Calculated properties

Crystal  Space group  Method  Temperature coefficient of resistance (TCR) at 300 K [% per K]  ρ(77 K) [micro-ohm cm]  Resistivity of a 8 nm nanowire along the most favorable of the three axes at 300 K [micro-ohm cm]  Current-weighted MFP at 300 K [nm]  Drude lifetime τD at T = 300 K [fs]  Wiedemann–Franz estimate of κe at T = 300 K [W m-1 K-1]
Lu5In3O  I4/mcm, tetragonal  DFT (r2SCAN)  0.36  10  90  15  33  13